Relaxed structures from a DFT study of these cases:
- an O vacancy with added S near the interface of amorphous HfO2 on amorphous InGaZnO4
- an O vacancy near the interface of amorphous HfO2 on amorphous InGaZnO4

They can include metastable forms and reference structures, such as a clean host or a free molecule. Learned potentials proposed many of the starting structures, and made any amorphous part.

A periodic cell (Ga20Hf40In20O159SZn20, charge +3, net moment 1 μB), relaxed in r2SCAN:
260
Lattice="11 0 0 0 11 0 0 0 26.3517" pbc="T T T"
O 7.823 1.032 0.066
O 5.938 8.421 0.098
In 1.628 9.324 0.253
O 5.128 0.098 0.501
O 4.264 5.753 0.471
O 3.343 8.287 0.736
Ga 0.797 4.321 0.773
O 10.265 5.559 0.85
In 9.434 2.167 0.957
Zn 5.204 2.031 1.067
O 0.141 7.961 1.115
O 7.555 9.763 1.54
Zn 6.946 7.553 1.586
O 7.13 5.458 1.684
In 4.791 9.574 1.864
In 9.645 9.591 1.897
O 0.701 10.302 1.886
In 1.845 1.05 1.982
O 1.769 5.383 2.011
Zn 7.22 0.578 2.105
O 0.721 2.854 2.052
O 3.628 2.16 2.251
Ga 8.931 5.52 2.282
In 3.573 6.617 2.308
O 8.761 7.478 2.292
O 6.619 2.425 2.376
Ga 0.603 6.804 2.485
O 9.216 0.832 2.665
O 9.181 3.666 2.688
Zn 6.139 4.221 2.835
O 5.328 7.752 2.795
Zn 2.895 3.776 2.939
O 3.173 10.452 2.883
O 1.928 7.835 3.185
O 5.821 10.866 3.444
O 4.477 4.879 3.466
O 10.416 5.948 3.641
Ga 1.581 9.626 3.625
Zn 4.203 0.942 3.767
In 0.076 3.881 3.837
Zn 8.098 2.456 3.884
O 10.316 9.314 3.958
O 1.22 0.62 4.143
O 7.675 5.982 4.498
In 9.117 7.622 4.532
In 10.192 0.402 4.636
O 1.974 4.028 4.637
In 5.795 7.182 4.752
Ga 6.83 10.381 4.876
O 3.672 6.819 4.963
O 7.287 8.652 5.01
O 6.76 3.249 5.087
O 10.214 2.641 5.236
O 8.174 0.674 5.259
O 3.74 1.739 5.451
O 2.07 9.439 5.487
In 3.669 4.794 5.571
Ga 7.287 4.811 5.871
In 2.04 0.621 6.145
Zn 5.437 2.145 6.123
Ga 3.014 8.008 6.159
O 5.665 5.61 6.314
O 6.008 0.074 6.391
O 9.947 7.549 6.474
O 10.978 10.771 6.542
O 4.775 8.455 6.746
Zn 0.416 8.83 6.77
Ga 10.675 3.072 6.969
Ga 7.78 0.967 7.114
O 0.121 4.784 7.449
O 8.386 4.895 7.357
O 1.849 7.46 7.462
Ga 4.92 10.112 7.523
O 3.332 4.486 7.607
Ga 9.802 6.11 7.557
O 1.031 1.939 7.68
Zn 5.616 6.958 7.723
O 6.495 2.22 7.753
O 9.232 2.171 7.784
O 3.203 10.743 7.77
Zn 1.795 5.62 8.09
O 8.519 10.636 8.169
In 10.459 0.453 8.495
O 7.28 7.227 8.679
In 7.846 3.473 8.901
O 0.672 9.633 8.902
O 5.823 10.333 9.1
Zn 2.067 2.303 9.229
In 7.663 9.134 9.249
Ga 4.276 4.502 9.265
O 4.605 6.429 9.277
O 10.316 6.733 9.292
Ga 2.465 10.021 9.319
Zn 5.605 1.353 9.441
O 3.988 2.633 9.574
O 6.169 4.431 9.995
Ga 10.969 8.359 10.044
O 2.498 5.393 10.113
O 3.721 8.909 10.07
O 7.291 1.926 10.291
O 2.277 0.499 10.385
O 10.182 1.011 10.512
O 9.181 3.979 10.46
In 6.429 6.525 10.531
Ga 3.258 7.126 10.528
O 9.363 9.072 10.65
Ga 9.767 5.687 10.708
O 1.241 2.821 10.972
O 1.468 7.896 11.031
O 6.65 8.705 11.142
Ga 5.081 9.789 11.109
In 8.368 0.525 11.339
O 5.246 0.617 11.344
Zn 0.753 0.518 11.585
In 3.579 1.779 11.594
Ga 1.845 4.428 11.627
O 8.309 6.378 11.595
Zn 6.866 3.204 11.729
O 0.127 5.258 11.868
O 4.666 6.698 11.906
O 3.628 3.852 12.043
In 10.178 3.046 12.095
In 8.624 8.38 12.574
O 0.471 9.944 12.644
O 8.192 2.119 12.838
Ga 4.584 5.13 12.844
O 4.472 9.346 12.823
Ga 1.19 8.298 12.892
O 6.29 4.452 13.086
O 8.3 10.449 13.096
O 10.988 1.518 13.249
O 2.922 1.059 13.432
O 2.124 6.678 13.367
O 10.492 7.506 13.362
Zn 7.95 5.552 13.458
Zn 5.656 8.04 13.462
O 1.422 3.978 13.555
O 9.665 4.456 13.937
O 7.358 7.387 13.907
Hf 0.262 5.731 13.994
Zn 10.454 10.681 14.039
Zn 3.484 10.315 14.091
Hf 1.579 2.182 14.412
Hf 7.724 0.982 14.563
O 4.279 5.381 14.681
O 2.095 8.845 14.684
O 5.908 2.311 14.852
Hf 3.05 7.027 15.19
Hf 5.782 4.231 15.449
O 7.604 4.958 15.411
O 4.823 8.045 15.367
O 9.222 10.847 15.531
O 0.899 0.318 15.587
O 6.296 10.973 15.599
O 1.471 5.781 15.735
O 8.647 2.269 15.778
O 0.254 2.839 15.858
O 2.955 2.538 15.951
O 9.884 6.186 16.035
Hf 9.488 4.066 16.083
O 3.795 10.581 16.062
Hf 4.757 1.421 16.333
O 7.527 8.507 16.6
Hf 5.668 9.362 16.559
Hf 1.555 9.682 16.558
Hf 10.279 1.187 16.732
Hf 7.914 6.467 16.842
O 5.865 5.989 17.033
O 10.938 8.445 16.985
O 2.541 7.805 17.112
O 5.252 3.389 17.151
Hf 0.576 6.51 17.45
Hf 1.827 3.371 17.511
O 10.943 4.33 17.617
O 8.461 4.705 17.772
Hf 9.086 9.156 17.882
O 5.527 1.022 18.118
O 10.403 10.707 18.055
O 0.95 1.746 18.257
O 9.334 2.099 18.334
O 2.355 10.251 18.269
O 2.094 5.296 18.445
S 4.945 6.062 18.371
O 5.154 9.306 18.534
O 8.4 7.317 18.618
O 7.831 10.553 18.585
O 3.225 2.451 18.682
Hf 3.29 8.426 19.078
Hf 5.218 2.946 19.231
O 10.615 6.093 19.235
Hf 9.74 3.947 19.321
Hf 2.327 0.846 19.587
O 1.348 7.93 19.554
Hf 9.42 0.605 19.737
Hf 6.1 10.816 19.791
O 9.768 9.04 19.917
O 7.003 3.079 20.046
Hf 1.411 5.891 20.359
O 3.585 6.86 20.376
O 4.812 1.282 20.506
O 0.531 4.016 20.533
Hf 9.203 7.014 20.516
O 0.407 0.271 20.559
O 8.689 5.064 20.616
O 3.04 9.872 20.58
O 9.636 2.343 20.835
O 4.322 3.895 20.824
O 7.816 0.202 20.979
Hf 0.55 9.2 21.083
O 2.289 1.954 21.351
O 5.819 9.624 21.44
O 10.975 7.124 21.628
Hf 0.392 2.314 21.869
Hf 7.527 3.793 21.862
Hf 4.285 5.653 21.948
O 7.927 7.773 21.869
O 6.275 5.418 22.035
O 2.148 5.743 22.216
Hf 4.122 2.314 22.349
Hf 3.979 9.325 22.427
Hf 7.819 9.746 22.437
O 1.93 8.689 22.54
O 9.984 9.609 22.5
O 4.04 0.249 22.887
O 6.126 2.6 22.905
O 4.786 7.437 23.057
O 8.453 5.281 23.172
O 8.693 2.749 23.323
O 3.941 4.218 23.334
O 0.541 0.822 23.436
O 0.387 3.402 23.537
Hf 7.054 6.732 23.527
Hf 1.288 7 23.533
O 8.419 0.037 24.024
O 7.052 8.772 24.062
O 3.168 2.049 24.306
Hf 9.648 4.24 24.399
Hf 10.316 10.435 24.405
O 10.776 6.057 24.516
O 6.048 0.323 24.569
Hf 7.228 2.003 24.611
O 3.765 9.33 24.593
O 5.678 5.818 24.823
O 2.726 6.454 24.771
O 0.481 8.642 24.887
Hf 4.066 0.295 24.987
Hf 1.161 2.002 25.037
Hf 3.953 4.322 25.33
O 8.182 6.586 25.393
Hf 4.396 7.444 25.403
O 5.44 2.991 25.744
O 8.149 3.598 25.688
Hf 7.193 10.019 25.796
O 10.732 0.74 25.916
Hf 9.964 7.268 25.923
O 9.2 9.27 25.91
O 10.694 3.254 25.983
O 2.189 3.666 26.062
O 2.309 0.419 26.186
Zn 6.942 5.063 26.162

A periodic cell (Ga20Hf40In20O159SZn20, charge +3, net moment 1 μB), relaxed in r2SCAN:
260
Lattice="11 0 0 0 11 0 0 0 26.3517" pbc="T T T"
O 7.811 1.038 0.065
O 5.932 8.424 0.096
In 1.625 9.329 0.249
O 5.127 0.102 0.5
O 4.259 5.752 0.455
O 3.34 8.29 0.73
Ga 0.786 4.33 0.772
O 10.256 5.565 0.846
In 9.425 2.168 0.957
Zn 5.201 2.034 1.068
O 0.137 7.965 1.114
O 7.551 9.765 1.539
Zn 6.943 7.564 1.587
O 7.126 5.466 1.677
In 4.786 9.575 1.86
In 9.641 9.592 1.899
O 0.698 10.304 1.886
In 1.839 1.053 1.981
O 1.764 5.39 2.008
Zn 7.213 0.579 2.106
O 0.722 2.861 2.053
O 3.625 2.162 2.251
Ga 8.927 5.523 2.281
In 3.571 6.617 2.293
O 8.756 7.481 2.295
O 6.615 2.429 2.375
Ga 0.601 6.811 2.486
O 9.21 0.837 2.669
O 9.177 3.669 2.688
Zn 6.134 4.226 2.818
O 5.322 7.752 2.792
Zn 2.887 3.781 2.931
O 3.172 10.457 2.879
O 1.929 7.839 3.183
O 5.82 10.866 3.446
O 4.475 4.88 3.457
O 10.415 5.951 3.64
Ga 1.585 9.628 3.625
Zn 4.202 0.946 3.767
In 0.072 3.882 3.84
Zn 8.096 2.454 3.882
O 10.312 9.312 3.959
O 1.221 0.615 4.146
O 7.677 5.971 4.496
In 9.115 7.619 4.535
In 10.193 0.399 4.64
O 1.973 4.027 4.634
In 5.793 7.169 4.745
Ga 6.828 10.373 4.877
O 3.672 6.812 4.965
O 7.281 8.642 5.008
O 6.767 3.233 5.1
O 10.215 2.637 5.238
O 8.176 0.66 5.265
O 3.743 1.736 5.456
O 2.075 9.434 5.489
In 3.67 4.785 5.567
Ga 7.291 4.801 5.872
In 2.045 0.613 6.149
Zn 5.441 2.133 6.132
Ga 3.017 8.002 6.16
O 5.668 5.6 6.31
O 6.01 0.063 6.397
O 9.947 7.541 6.477
O 10.984 10.763 6.545
O 4.777 8.445 6.751
Zn 0.419 8.822 6.772
Ga 10.678 3.063 6.971
Ga 7.785 0.953 7.118
O 8.389 4.883 7.36
O 0.124 4.775 7.451
O 1.851 7.452 7.462
Ga 4.927 10.099 7.53
O 3.337 4.476 7.605
Ga 9.804 6.1 7.558
O 1.035 1.931 7.684
Zn 5.624 6.948 7.719
O 6.5 2.202 7.763
O 9.238 2.158 7.789
O 3.211 10.735 7.778
Zn 1.801 5.61 8.087
O 8.529 10.622 8.172
In 10.467 0.442 8.499
O 7.288 7.216 8.678
In 7.852 3.456 8.908
O 0.681 9.62 8.905
O 5.834 10.314 9.107
Zn 2.066 2.292 9.237
Ga 4.282 4.488 9.261
O 4.613 6.418 9.274
O 10.321 6.721 9.294
In 7.678 9.12 9.253
Ga 2.473 10.011 9.325
Zn 5.613 1.338 9.447
O 3.989 2.619 9.575
O 6.173 4.415 9.99
Ga 10.981 8.343 10.045
O 2.508 5.381 10.113
O 3.73 8.9 10.08
O 7.304 1.901 10.299
O 2.274 0.485 10.394
O 10.195 0.992 10.519
O 9.191 3.962 10.466
In 6.438 6.508 10.525
Ga 3.27 7.113 10.525
Ga 9.78 5.67 10.71
O 9.379 9.061 10.658
O 1.246 2.811 10.981
O 1.481 7.883 11.034
O 6.674 8.693 11.149
Ga 5.101 9.772 11.11
O 5.245 0.604 11.345
In 8.386 0.501 11.352
Zn 0.755 0.485 11.601
In 3.579 1.768 11.594
Ga 1.851 4.421 11.63
O 8.317 6.365 11.592
Zn 6.869 3.166 11.739
O 0.138 5.252 11.871
O 4.681 6.689 11.901
O 3.631 3.839 12.046
In 10.189 3.027 12.102
In 8.643 8.357 12.579
O 0.492 9.925 12.677
O 8.197 2.088 12.847
Ga 4.591 5.121 12.833
O 4.517 9.327 12.832
Ga 1.205 8.271 12.896
O 6.297 4.434 13.073
O 8.337 10.425 13.119
O 10.988 1.492 13.258
O 2.935 1.045 13.437
Zn 7.968 5.521 13.436
O 2.138 6.652 13.377
O 10.507 7.487 13.361
Zn 5.693 8.024 13.486
O 1.427 3.963 13.559
O 9.675 4.432 13.923
O 7.394 7.357 13.935
Hf 0.273 5.716 14.007
Zn 3.495 10.296 14.065
Zn 10.454 10.653 14.07
Hf 1.581 2.167 14.413
Hf 7.731 0.953 14.576
O 4.296 5.365 14.672
O 2.131 8.815 14.679
O 5.925 2.28 14.819
Hf 3.074 7.003 15.208
Hf 5.795 4.205 15.421
O 7.614 4.945 15.387
O 4.859 8.003 15.383
O 0.903 0.306 15.595
O 9.225 10.809 15.589
O 6.285 10.952 15.594
O 8.661 2.249 15.771
O 1.491 5.771 15.753
O 2.951 2.516 15.95
O 0.259 2.842 15.851
O 9.906 6.184 15.987
O 3.782 10.544 16.049
Hf 9.481 4.056 16.075
Hf 4.756 1.402 16.299
Hf 1.619 9.683 16.54
O 7.508 8.522 16.584
Hf 5.643 9.354 16.579
Hf 10.297 1.192 16.749
Hf 7.939 6.499 16.775
O 10.978 8.47 16.971
O 5.255 3.332 17.101
O 5.887 5.891 17.061
O 2.612 7.805 17.143
Hf 0.57 6.519 17.449
Hf 1.824 3.405 17.495
O 10.931 4.344 17.601
O 8.462 4.733 17.744
Hf 9.091 9.206 17.837
O 5.468 0.981 18.102
O 10.394 10.74 18.095
O 0.946 1.778 18.248
O 9.329 2.126 18.328
O 2.347 10.298 18.272
O 2.074 5.316 18.438
O 8.507 7.342 18.531
O 5.133 9.255 18.551
O 7.804 10.563 18.582
O 3.204 2.51 18.698
S 5.599 5.736 18.651
Hf 3.243 8.495 19.137
Hf 5.206 2.968 19.196
O 10.618 6.091 19.237
Hf 9.735 3.975 19.313
Hf 2.315 0.897 19.59
O 1.313 7.96 19.563
Hf 9.382 0.633 19.742
Hf 6.072 10.823 19.795
O 9.739 9.078 19.919
O 6.987 3.038 20.043
Hf 1.409 5.905 20.342
O 3.585 6.884 20.333
O 4.772 1.289 20.497
O 0.514 4.031 20.539
Hf 9.197 7.043 20.482
O 0.372 0.317 20.574
O 8.644 5.093 20.573
O 2.998 9.924 20.603
O 9.595 2.384 20.839
O 4.322 3.92 20.813
O 7.782 0.214 20.984
Hf 0.509 9.236 21.092
O 2.267 1.987 21.361
O 5.787 9.636 21.445
O 10.947 7.145 21.621
Hf 7.53 3.786 21.844
O 7.914 7.784 21.849
Hf 0.364 2.332 21.869
Hf 4.275 5.677 21.934
O 6.266 5.421 22.02
O 2.147 5.776 22.201
Hf 4.113 2.336 22.336
Hf 3.956 9.347 22.446
Hf 7.798 9.75 22.435
O 1.908 8.711 22.54
O 9.963 9.622 22.508
O 4.021 0.273 22.894
O 6.119 2.613 22.898
O 8.454 5.283 23.143
O 4.769 7.451 23.051
O 8.685 2.754 23.324
O 3.928 4.24 23.319
O 0.525 0.835 23.44
O 0.371 3.416 23.541
Hf 7.055 6.729 23.506
Hf 1.271 7.018 23.523
O 8.405 0.043 24.026
O 7.044 8.77 24.058
O 3.161 2.079 24.309
Hf 9.631 4.256 24.401
Hf 10.302 10.447 24.412
O 10.77 6.067 24.513
O 6.039 0.327 24.563
Hf 7.219 2.01 24.605
O 3.76 9.349 24.597
O 5.674 5.825 24.807
O 2.71 6.48 24.764
O 0.469 8.653 24.887
Hf 4.059 0.321 24.988
Hf 1.147 2.017 25.036
Hf 3.942 4.317 25.315
O 8.186 6.575 25.372
Hf 4.391 7.448 25.39
O 5.424 2.985 25.737
O 8.129 3.608 25.682
Hf 7.18 10.024 25.793
O 10.721 0.748 25.923
Hf 9.958 7.275 25.92
O 9.188 9.273 25.909
O 10.679 3.261 25.986
O 2.175 3.682 26.057
O 2.301 0.431 26.185
Zn 6.929 5.079 26.155

A periodic cell (Ga20Hf40In20O159SZn20, charge +1, net moment 1 μB), relaxed in r2SCAN:
260
Lattice="11 0 0 0 11 0 0 0 26.3517" pbc="T T T"
O 7.78 1 0.065
O 5.991 8.35 0.122
In 1.676 9.272 0.249
O 5.122 0.041 0.465
O 4.306 5.678 0.46
Ga 0.797 4.32 0.746
O 3.388 8.233 0.714
In 9.416 2.172 0.896
O 10.3 5.569 0.933
Zn 5.198 1.978 1.022
O 0.184 7.93 1.128
Zn 6.959 7.532 1.643
O 7.558 9.745 1.557
O 7.139 5.435 1.737
In 4.795 9.543 1.847
In 1.837 1.025 1.919
In 9.654 9.58 1.879
O 0.71 10.272 1.858
O 0.728 2.837 2.014
O 1.794 5.352 2.003
Zn 7.224 0.568 2.086
O 3.622 2.131 2.201
O 6.61 2.409 2.337
Ga 8.941 5.511 2.328
In 3.6 6.576 2.268
O 8.782 7.469 2.304
Ga 0.62 6.76 2.494
O 9.227 0.829 2.631
O 9.189 3.651 2.689
O 5.332 7.736 2.809
O 3.17 10.431 2.846
Zn 2.899 3.744 2.911
Zn 6.152 4.18 2.91
O 1.948 7.809 3.172
O 5.814 10.854 3.418
O 4.466 4.848 3.463
Ga 1.585 9.604 3.599
Zn 4.194 0.926 3.727
O 10.435 5.932 3.677
In 0.088 3.849 3.812
Zn 8.114 2.429 3.856
O 10.334 9.312 3.94
O 1.23 0.616 4.103
O 7.699 6.004 4.506
In 9.143 7.63 4.543
In 10.204 0.401 4.605
O 1.978 3.999 4.614
In 5.805 7.204 4.772
Ga 6.84 10.397 4.847
O 6.754 3.293 5.01
O 3.685 6.809 4.953
O 7.31 8.673 4.989
O 8.179 0.702 5.22
O 10.228 2.624 5.223
O 3.75 1.748 5.403
O 2.082 9.434 5.456
In 3.663 4.79 5.552
Ga 7.3 4.821 5.866
In 2.048 0.628 6.102
Zn 5.441 2.167 6.087
Ga 3.029 8.008 6.134
O 6.004 0.111 6.338
O 5.681 5.618 6.306
O 9.965 7.552 6.481
O 10.995 10.763 6.502
O 4.8 8.472 6.696
Zn 0.442 8.822 6.781
Ga 10.691 3.068 6.954
Ga 7.783 0.996 7.088
O 8.399 4.91 7.349
O 0.133 4.783 7.422
O 1.873 7.445 7.432
Ga 4.931 10.136 7.477
O 1.052 1.935 7.638
O 3.335 4.473 7.579
Ga 9.823 6.115 7.569
O 6.518 2.272 7.694
Zn 5.632 6.976 7.713
O 3.202 10.74 7.711
O 9.243 2.181 7.768
Zn 1.804 5.611 8.09
O 8.522 10.625 8.079
In 10.464 0.422 8.445
O 7.282 7.277 8.665
In 7.866 3.498 8.899
O 0.688 9.587 8.854
O 5.833 10.401 9.03
Zn 2.094 2.29 9.191
Ga 4.281 4.518 9.249
O 4.59 6.435 9.225
In 7.65 9.193 9.249
O 10.357 6.712 9.297
Ga 2.471 10.024 9.271
Zn 5.588 1.377 9.429
O 4.011 2.65 9.541
O 6.184 4.485 9.986
O 3.737 8.918 10
O 2.486 5.395 10.08
Ga 0.002 8.349 10.058
O 2.279 0.489 10.33
O 7.255 1.982 10.265
O 10.199 0.962 10.421
O 9.171 3.999 10.494
In 6.426 6.592 10.53
Ga 3.247 7.144 10.492
O 9.386 9.07 10.602
Ga 9.762 5.715 10.744
O 1.336 2.778 10.956
O 1.493 7.894 11.064
O 6.604 8.773 11.094
Ga 5.017 9.809 11.133
O 5.202 0.631 11.314
In 8.39 0.636 11.303
Zn 0.749 0.588 11.549
In 3.539 1.797 11.592
Ga 1.839 4.412 11.605
O 8.304 6.446 11.575
Zn 6.898 3.349 11.703
O 4.631 6.752 11.822
O 0.14 5.251 11.878
O 3.642 3.885 12.008
In 10.113 3.202 12.274
In 8.669 8.454 12.539
O 0.53 9.98 12.637
O 8.182 2.22 12.788
Ga 4.596 5.196 12.769
O 4.33 9.372 12.815
Ga 1.198 8.319 12.963
O 8.282 10.531 13.014
O 6.326 4.591 13.081
O 10.963 1.554 13.192
O 10.507 7.504 13.332
O 2.89 1.047 13.422
O 2.126 6.753 13.53
Zn 5.615 8.199 13.512
O 1.39 3.962 13.552
Zn 7.922 5.748 13.579
O 7.323 7.576 13.815
O 9.565 4.572 13.903
Zn 10.443 10.725 13.972
Hf 0.354 5.738 14.088
Zn 3.384 10.286 14.204
Hf 1.557 2.149 14.435
Hf 7.698 1.101 14.524
O 4.243 5.471 14.541
O 5.923 2.407 14.794
O 1.993 8.851 14.877
Hf 5.709 4.412 15.444
Hf 3.134 7.056 15.377
O 4.802 8.238 15.378
O 9.209 10.981 15.397
O 6.371 0.02 15.61
O 0.874 0.34 15.607
O 7.526 5.228 15.595
O 8.618 2.389 15.745
O 0.199 2.894 15.823
O 2.934 2.548 15.915
O 1.752 5.604 15.93
O 10.314 6.063 15.855
Hf 9.387 4.248 16.071
O 3.856 10.669 16.087
Hf 4.795 1.482 16.25
Hf 10.213 1.243 16.684
Hf 5.66 9.484 16.659
Hf 1.287 9.665 16.709
O 5.323 6.031 16.808
O 7.367 8.294 16.864
O 5.225 3.397 17.088
O 10.804 8.28 17.143
O 2.48 7.836 17.263
Hf 1.787 3.414 17.443
Hf 7.202 6.305 17.506
Hf 0.61 6.415 17.486
O 10.899 4.331 17.643
O 8.423 4.679 17.819
O 10.379 10.611 17.887
O 5.514 1.043 18.06
Hf 9.001 8.928 18.08
O 0.881 1.832 18.278
O 9.261 2.019 18.328
O 2.253 10.312 18.3
O 3.17 2.52 18.635
O 2.033 5.234 18.634
O 5.081 9.417 18.613
O 7.814 10.486 18.61
O 8.24 7.264 19.011
Hf 5.083 2.954 19.124
S 5.542 5.56 19.201
Hf 3.249 8.605 19.199
Hf 9.731 3.822 19.28
O 10.484 6.059 19.324
Hf 2.328 0.904 19.649
Hf 9.452 0.475 19.69
O 1.399 7.812 19.727
Hf 6.16 0.067 19.861
O 9.829 9.09 19.977
O 6.755 2.325 20.121
O 4.416 1.166 20.392
Hf 1.232 5.775 20.421
O 8.428 4.768 20.464
O 0.346 0.284 20.606
O 0.333 3.979 20.671
O 2.749 9.969 20.666
O 9.485 2.269 20.829
Hf 9.11 6.655 20.846
O 3.978 7.614 20.798
O 4.339 3.785 20.879
O 7.948 0.131 21.022
Hf 0.558 9.172 21.129
O 2.143 2.051 21.383
O 5.838 9.82 21.515
Hf 7.422 3.426 21.697
Hf 4.453 5.704 21.789
O 10.968 7.019 21.767
O 7.787 7.782 21.83
Hf 0.236 2.229 21.898
O 2.348 5.852 22.075
O 6.386 5.177 22.188
Hf 4.011 2.279 22.331
Hf 3.998 9.178 22.346
Hf 7.79 9.712 22.455
O 1.918 8.664 22.642
O 9.98 9.527 22.593
O 8.832 5.566 22.85
O 3.9 0.182 22.865
O 6.04 2.375 22.87
O 4.972 7.337 23.152
O 8.547 2.868 23.302
O 3.999 4.266 23.275
O 0.495 0.791 23.46
O 0.274 3.379 23.538
Hf 7.153 6.643 23.537
Hf 1.37 6.945 23.522
O 8.424 0.037 24.054
O 7.19 8.664 24.144
O 3.148 2.075 24.304
Hf 9.562 4.384 24.374
Hf 10.304 10.392 24.431
O 6.032 0.231 24.544
Hf 7.161 1.967 24.618
O 10.952 5.988 24.642
O 3.846 9.23 24.552
O 2.827 6.356 24.742
Hf 4.033 0.221 24.897
O 5.798 5.752 24.882
O 0.498 8.585 24.922
Hf 1.104 2.039 25.016
Hf 3.938 4.292 25.247
O 8.38 6.258 25.279
Hf 4.494 7.367 25.369
O 5.457 2.942 25.697
O 8.143 3.545 25.686
Hf 7.182 9.979 25.807
O 10.696 0.782 25.936
O 10.659 3.324 25.949
Hf 10.041 7.231 25.94
O 2.176 3.657 26.029
O 9.212 9.21 25.951
O 2.292 0.356 26.126
Zn 6.889 4.93 26.261
